{"compound": "intermetallic CuAu2AgIn", "space_group": "P3m1, No. 156", "method": "RPA@r²SCAN", "remark": "doubtful: it includes the strain energy of another functional's geometry", "formation energy from the elements [eV atom⁻¹]": -0.01}
{"compound": "ordered Zr0.75Ti0.25S2", "space_group": "R-3m, No. 166", "method": "WC", "formation energy from the elements [eV atom⁻¹]": -1.63}
{"compound": "TiWSSe3", "space_group": "P3m1, No. 156", "method": "TM", "remark": "doubtful: it includes the strain energy of another functional's geometry", "formation energy from the elements [eV atom⁻¹]": -0.88}
{"compound": "cesium thallium chloride Cs4TlCl5", "space_group": "I4, No. 79", "method": "r²SCAN+SOC", "formation energy from the elements [eV atom⁻¹]": -2.01}
{"compound": "YRh2Zn3", "space_group": "P6/mmm", "method": "r²SCAN+rVV10", "formation energy from the elements [eV atom⁻¹]": -0.58}
{"compound": "intermetallic MgHfIrAl", "space_group": "F-43m, No. 216", "method": "SCAN", "formation energy from the elements [eV atom⁻¹]": -0.79}
{"compound": "hafnium zirconium tungsten nitride Hf2ZrWN4", "space_group": "P3m1, No. 156", "method": "DFT (PBEsol)", "formation energy from the elements [eV atom⁻¹]": -1.39}
{"compound": "ordered GeS0.5Se1.5", "space_group": "P-1, No. 2", "method": "DFT (LDA)", "remark": "doubtful: it includes the strain energy of another functional's geometry", "formation energy from the elements [eV atom⁻¹]": -0.17}
{"compound": "Rh6Cu3SnSi2", "space_group": "Immm", "method": "DFT (LDA)", "remark": "doubtful: it includes the strain energy of another functional's geometry", "formation energy from the elements [eV atom⁻¹]": -0.45}
{"compound": "GaAl3As3Sb", "space_group": "R3m, No. 160", "method": "DFT (PBEsol)", "formation energy from the elements [eV atom⁻¹]": -0.31}
{"compound": "In3Al2As2Sb3", "space_group": "Imm2, No. 44", "method": "DFT (PBEsol)", "formation energy from the elements [eV atom⁻¹]": -0.13}
{"compound": "intermetallic TiPtAu", "space_group": "P4/nmm, No. 129", "method": "PET-MAD-S 1.6 (machine-learned potential)", "formation energy from the elements [eV atom⁻¹]": -0.76}
{"compound": "copper magnesium gallium sulfide CuMg2GaS4", "space_group": "I-4, No. 82", "method": "PET-OMAD-S (machine-learned potential)", "formation energy from the elements [eV atom⁻¹]": -1.00}
{"compound": "SrSc2O4", "space_group": "Pnma", "method": "MACE-MPA-0 (machine-learned potential)", "formation energy from the elements [eV atom⁻¹]": -3.49}
{"compound": "Pb2Se3S", "space_group": "Fmm2", "method": "RPA@r²SCAN", "remark": "doubtful: it includes the strain energy of another functional's geometry", "formation energy from the elements [eV atom⁻¹]": -0.43}
{"compound": "scandium aluminum nitride Sc6AlN7", "space_group": "R-3, No. 148", "method": "DFT (PBEsol)", "formation energy from the elements [eV atom⁻¹]": -1.91}